First-principles data

r²SCAN+rVV10 with HSE06 band edges gives Fm-3m LiF(100) on Fm-3m LiH(100) a valence offset (film less substrate) of -4.89 eV and a conduction offset (film less substrate) of 3.00 eV.
r²SCAN+rVV10 with HSE06 band edges gives ZnSnF<sub>6</sub>(01-12) (R-3) covered by BAs(110) (F-43m) a valence offset (film less substrate) of 5.23 eV and a conduction offset (film less substrate) of 0.655 eV.